Calculated properties

Formula; Space group; System; Method; Density of states within about 0.2 eV of the Fermi level [states/eV per atom]
ordered Hf0.25Zr0.25Ti0.5N; I4/mmm; (100) surface plane, t_film = 6.6 Å; GGA-PBEsol; 0.430
Ir3Ni2 intermetallic; C2/m; -; LDA; 1.367